DFT results

crystal & symmetry & method & result \\
\hline
cesium thallium tin telluride (CsTlSnTe$_{3}$) & Cmcm & DFT-PBE & average volume per atom 45 Å3/atom \\
barium hafnium oxide (Ba$_{3}$Hf$_{2}$O$_{7}$) & I4/mmm & the Bethe-Salpeter equation (on r2SCAN's bands) & lowest singlet exciton binding energy from the Bethe–Salpeter equation 0.431 eV; singlet–triplet energy gap ΔE$_{ST}$ 4.4 meV \\
Li$_{3}$BO$_{3}$ & P2$_{1}$/c & r2SCAN+rVV10 & computed energy band gap 6.1 eV \\
Sc-Mg-Ag compound ScMgAg & I4mm & DFT (r2SCAN) & modulus of rigidity (G) 32 GPa; Young's modulus (Y) 82 GPa \\